Simulation summary

[ωB97X-D3(BJ)] gaseous AlEt2Cl⁺, doublet, cation of: chlorodiethylaluminium: highest Hirshfeld spin population on one ethyl ligand = 0.72, Hirshfeld spin population on the Cl atom = 0.02
[ωB97X-D3(BJ)] gaseous SiEt3Cl⁺, doublet, cation of: chlorotriethylsilane: highest Hirshfeld spin population on one ethyl ligand = 0.66, Hirshfeld spin population on the Cl atom = 0.05
[ωB97X-D3(BJ)] gaseous ZnEt2(OMe2)⁺, doublet, cation of: (dimethyl ether)diethylzinc: highest Hirshfeld spin population on one ethyl ligand = 0.67, Hirshfeld spin population on the dimethyl ether ligand = 0.01
[ωB97X-D3(BJ)] gaseous BEt2Cl⁻, doublet, anion of: chlorodiethylborane (remark: the ion is at best metastable): highest Hirshfeld spin population on one ethyl ligand = 0.16, Hirshfeld spin population on the Cl atom = 0.09